Computed values

isolated neutral Xe–Re atom pair, lowest electronic state found, unrestricted calculation | scalar-relativistic r2SCAN | ⟨S^2⟩ at 2.6 Å separation 8.78 | ⟨S^2⟩ at 2.8 Å separation 8.79 | ⟨S^2⟩ at 3 Å separation 8.79 | ⟨S^2⟩ at 3.25 Å separation 8.79 | ⟨S^2⟩ at 3.5 Å separation 8.79 | ⟨S^2⟩ at 3.75 Å separation 8.79
isolated neutral Cd–Hg atom pair, lowest electronic state found, unrestricted calculation | scalar-relativistic r2SCAN | ⟨S^2⟩ at 2.6 Å separation 0.00 | ⟨S^2⟩ at 2.8 Å separation 0.00 | ⟨S^2⟩ at 3 Å separation 0.00
isolated neutral Mg–Cu atom pair, lowest electronic state found, unrestricted calculation | scalar-relativistic r2SCAN | ⟨S^2⟩ at 0.45 Å separation 0.75 | ⟨S^2⟩ at 0.5 Å separation 3.75 | ⟨S^2⟩ at 0.6 Å separation 3.75 | ⟨S^2⟩ at 0.7 Å separation 3.75 | ⟨S^2⟩ at 0.8 Å separation 3.75 | ⟨S^2⟩ at 0.9 Å separation 1.26
isolated neutral Cl–Ca atom pair, lowest electronic state found, unrestricted calculation | scalar-relativistic r2SCAN | ⟨S^2⟩ at 1.6 Å separation 0.75 | ⟨S^2⟩ at 1.8 Å separation 0.75 | ⟨S^2⟩ at 2 Å separation 0.75
isolated neutral Kr–Sb atom pair, lowest electronic state found, unrestricted calculation | scalar-relativistic r2SCAN | ⟨S^2⟩ at 0.3 Å separation 3.78 | ⟨S^2⟩ at 0.35 Å separation 3.77 | ⟨S^2⟩ at 0.4 Å separation 3.75 | ⟨S^2⟩ at 0.45 Å separation 8.76 | ⟨S^2⟩ at 0.5 Å separation 8.76 | ⟨S^2⟩ at 0.6 Å separation 8.76
an isolated pair of neutral Co and Ba atoms, lowest electronic state found, spin-unrestricted | scalar-relativistic r2SCAN | ⟨S^2⟩ at 2.2 Å separation 1.03
isolated neutral C–Xe atom pair, lowest electronic state found, unrestricted calculation | scalar-relativistic r2SCAN | ⟨S^2⟩ at 0.45 Å separation 2.00 | ⟨S^2⟩ at 0.5 Å separation 2.01 | ⟨S^2⟩ at 0.6 Å separation 0.00 | ⟨S^2⟩ at 0.7 Å separation 0.00 | ⟨S^2⟩ at 0.8 Å separation 0.00 | ⟨S^2⟩ at 0.9 Å separation 2.01
an isolated pair of neutral Nb and Ru atoms, lowest electronic state found, spin-unrestricted | scalar-relativistic r2SCAN | ⟨S^2⟩ at 1.3 Å separation 0.76 | ⟨S^2⟩ at 1.4 Å separation 0.77 | ⟨S^2⟩ at 1.5 Å separation 0.76 | ⟨S^2⟩ at 1.6 Å separation 0.99 | ⟨S^2⟩ at 1.8 Å separation 0.87 | ⟨S^2⟩ at 2 Å separation 1.24
isolated neutral Fe–Os atom pair, lowest electronic state found, unrestricted calculation | scalar-relativistic r2SCAN | ⟨S^2⟩ at 1.3 Å separation 2.01 | ⟨S^2⟩ at 1.4 Å separation 2.01 | ⟨S^2⟩ at 1.5 Å separation 2.02 | ⟨S^2⟩ at 1.6 Å separation 6.06 | ⟨S^2⟩ at 1.8 Å separation 6.11 | ⟨S^2⟩ at 2 Å separation 12.11
isolated neutral Ni–Kr atom pair, lowest electronic state found, unrestricted calculation | scalar-relativistic r2SCAN | ⟨S^2⟩ at 1.2 Å separation 0.00 | ⟨S^2⟩ at 1.3 Å separation 0.00 | ⟨S^2⟩ at 1.4 Å separation 0.00 | ⟨S^2⟩ at 1.5 Å separation 0.00 | ⟨S^2⟩ at 1.6 Å separation 0.00 | ⟨S^2⟩ at 1.8 Å separation 0.00
isolated neutral B–Ag atom pair, lowest electronic state found, unrestricted calculation | scalar-relativistic r2SCAN | ⟨S^2⟩ at 0.125 Å separation 2.01 | ⟨S^2⟩ at 0.15 Å separation 2.01 | ⟨S^2⟩ at 0.2 Å separation 2.02 | ⟨S^2⟩ at 0.25 Å separation 2.01 | ⟨S^2⟩ at 0.3 Å separation 2.03 | ⟨S^2⟩ at 0.35 Å separation 2.04
an isolated pair of neutral Ca and Y atoms, lowest electronic state found, spin-unrestricted | scalar-relativistic r2SCAN | ⟨S^2⟩ at 1.2 Å separation 3.76 | ⟨S^2⟩ at 1.3 Å separation 3.76 | ⟨S^2⟩ at 1.4 Å separation 3.76 | ⟨S^2⟩ at 1.5 Å separation 3.76 | ⟨S^2⟩ at 1.6 Å separation 3.76 | ⟨S^2⟩ at 1.8 Å separation 3.78
isolated neutral P–Hf atom pair, lowest electronic state found, unrestricted calculation | scalar-relativistic r2SCAN | ⟨S^2⟩ at 2 Å separation 0.76
isolated neutral Sc–Tc atom pair, lowest electronic state found, unrestricted calculation | scalar-relativistic r2SCAN | ⟨S^2⟩ at 0.6 Å separation 0.00 | ⟨S^2⟩ at 0.7 Å separation 0.00 | ⟨S^2⟩ at 0.8 Å separation 0.00 | ⟨S^2⟩ at 0.9 Å separation 0.00 | ⟨S^2⟩ at 1 Å separation 0.00 | ⟨S^2⟩ at 1.1 Å separation 0.00
isolated neutral Ba–Os atom pair, lowest electronic state found, unrestricted calculation | scalar-relativistic r2SCAN | ⟨S^2⟩ at 0.9 Å separation 2.00 | ⟨S^2⟩ at 1 Å separation 0.12 | ⟨S^2⟩ at 1.1 Å separation 0.00 | ⟨S^2⟩ at 1.2 Å separation 0.00 | ⟨S^2⟩ at 1.3 Å separation 0.00 | ⟨S^2⟩ at 1.4 Å separation 0.00
isolated neutral Ar–Co atom pair, lowest electronic state found, unrestricted calculation | scalar-relativistic r2SCAN | ⟨S^2⟩ at 0.2 Å separation 0.75 | ⟨S^2⟩ at 0.25 Å separation 0.75 | ⟨S^2⟩ at 0.3 Å separation 0.77 | ⟨S^2⟩ at 0.35 Å separation 0.76 | ⟨S^2⟩ at 0.4 Å separation 0.76 | ⟨S^2⟩ at 0.45 Å separation 0.76